First-principles data

Calculations on K4BeSb2 (space group R-3m, no. 166) with DFT-HSE06 yield a calculated minimum direct energy gap of 1.69 eV.